| Compound | Space group | System | Theory | Remark | Result |
|---|---|---|---|---|---|
| BaBiS2F | - | free-standing 2D crystal | HSE06@PBE | - | computed bandgap energy 1.43 eV |
| Th2Zn | I4/mcm, #140 | - | TPSS | doubtful: it includes the strain energy of another functional's geometry | ΔEf -0.16 eV/atom |
| CaLaAlO4 (100) | I4mm, #107 | 9.3 Å film | vdW-DF-C09 | - | EA 1.60 eV |
| Zn4Se2TeS | I-42m, #121 | - | DFT (r2SCAN) | - | harmonic average of the effective mass of holes over crystal directions 0.334 m₀; G_Hill 30.04 GPa; Hill-averaged Young's modulus 77.85 GPa; enthalpy of mixing ΔH_mix from the P-4m2 end members Zn2SeTe and Zn2SeS 3.890 meV atom⁻¹; Voigt-Reuss-Hill Poisson ratio ν_VRH 0.296; speed of sound (longitudinal, polycrystalline) 4.474 km s⁻¹ |
| Fe3GeC | Pm-3m | - | MACE-MPA-0 (machine-learned potential) | - | atomic volume 10.9 Å³/atom |
| InGaPSb | R3m | (11-20) surface, 8.5 Å film | HSE06+D3(BJ) | - | computed Eg (direct) 1.774 eV |
| CdHgSTe (11-20) | P3m1, #156 | 8.7 Å film | DFT (PBEsol) | - | surface energy γ 0.14 J m⁻² |
| ScCu2InO4 | C2/m, #12 | - | DFT (LDA) | - | shortest interatomic distance 1.797 Å |